Task: estimate the ωB97M-V//r2SCAN+rVV10 result for the reaction H2O(g) → OH* + H* (dissociative adsorption; OH goes to the Ga atom and H to the N atom) at two top atoms that face each other across a trough (bare Ga and bare N) on clean GaN (101̄0) (periodic surface cell, 1.32 nm²) (remark: not checked against measurements).
Answer: E(product) − E(separated reactants) -2.16 eV

Task: estimate the r2SCAN+rVV10//rev-vdW-DF2 result for the reaction AlCl3* + NiCl2* → AlCl4* + NiCl* on Al-terminated NiAl(100) (remark: this method puts whole depositions too far uphill).
Answer: reaction energy at infinite separation of the adsorbed species 0.36 eV